With LAK, we obtain for interstitial oxygen in a monoclinic HfO2(010) stack between TiN(001) electrodes, enriched by 7.5 O per nm² (in the electrode's outer plane at interface 2, 9.4×10¹³ per cm²) (remark: one site in one model; the defect moves or rebonds away from this site; includes a wider rearrangement of the stack; not checked against measurements) an E_form (EF = electrode Fermi level, μ referenced to molecular O2) of -2.25 eV.